Q: What does DFT (PBEsol) give for AuPtMo (Cmmm)?
A: The elastic Debye temperature θD is 300.7 K.